Computed values

formula  space group  functional  result
Ba3GaSb3  Pnma  r2SCAN+rVV10  mean Bader charge (Ba) 1.29 e; mean Bader charge (Ga) 0.19 e; mean Bader charge (Sb) -1.35 e
ZnGeAsP  R3m  r2SCAN  permittivity at 633 nm (ε1) 12; permittivity at 633 nm (ε2) 6.3